First-principles data

compound, case, method, remark, result
"interfacial N dangling bond backed by two Si and one Al, with F added, in Si3N4 on the polar faces of Al0.25Ga0.75N", "1.1 Å into the amorphous Si3N4 from interface 1, the metal face, (0001), of Al0.25Ga0.75N against Si3N4", HSE06 hybrid DFT, one site in one model; a lower structure may be missing; the passivant doesn't stay bonded at the defect; the defect moves or rebonds away from this site; a nearby site is lower; a lower state of another sort isn't counted; this method missed its lab check, transition level above valence band of Al0.25Ga0.75N (0/-1) 1.07 eV
Ga on Si's site near the interface of SiO2 on the polar faces of Al0.25Ga0.75N, "1.2 Å into the amorphous SiO2 from interface 2, the N face, (000-1), of Al0.25Ga0.75N against SiO2, at a site bonded to 1 N + 3 O", r2SCAN meta-GGA, one site in one model; includes a wider rearrangement of the stack; involves a charge at which the stack's own anions bond to each other; the same calculation in HSE06 missed its lab check, transition level above valence band of Al0.25Ga0.75N (+1/-1) 0.83 eV